Simulation summary

Within DFT-PBEsol, a (100)-oriented film of SbSn (approximately 15 Å thick, with Ge on the outermost Sn sites) is found to have an electron work function of 4.47 eV.
Within DFT-PBEsol, the (001) C<sub>3</sub>TaZr<sub>2</sub> surface [#139] (film thickness 20.6 Å) is found to have an electron work function of 3.42 eV.
A 2D form of S<sub>5</sub>Se<sub>2</sub>Sn<sub>4</sub>Te was studied in DFT-PBE (remark: doubtful), where its electron work function equals 5.09 eV.
A 2D form of MnSSe [#10] (2 monolayers) was studied in DFT (LDA), where its electron work function equals 5.61 eV.
the (100) MoTi surface [#65] (film thickness 7.8 Å) was studied in DFT-r2SCAN, where its electron work function equals 3.63 eV.
The (11-20) surface of TiTa2NbC4 [R3m] (4.7 Å film) was studied in DFT-PBE, where its electron work function equals 4.02 eV.
Within DFT-PBEsol, the (11-20) HfN<sub>4</sub>NbZr<sub>2</sub> surface [#187] (film thickness 6.2 Å) is found to have an electron work function of 3.91 eV.
Within DFT-PBE, a (001)-oriented film of SiTi (ca. 10 Å thick) is found to have an electron work function of 4.09 eV.
Within DFT-r2SCAN, the (010) TiW<sub>2</sub> surface [#65] (film thickness 6.7 Å) is found to have an electron work function of 4.70 eV.
the (10-10) Ti surface [#191] (film thickness 18.5 Å) was studied in DFT-PBE, where its electron work function equals 3.48 eV. As measured, Ti (P63/mmc) has a work function of 4.1 eV (photoelectric).
Within DFT (LDA), the (101) CoPtSi<sub>4</sub> surface [#123] (film thickness 6.4 Å) is found to have an electron work function of 5.02 eV.
Within DFT-PBEsol, the (110) HfN<sub>3</sub>NbZr surface [#107] (film thickness 8.9 Å) is found to have an electron work function of 2.57 eV.